DFT results

When an isolated Mn adatom at the A step of stepped Ir(111) (square microfacet) is calculated with r²SCAN+rVV10 (remark: this method missed its lab check on metal adatoms), the adatom adsorption energy at the lower step edge, referenced to the isolated atom (negative if bound) is -5.138 eV.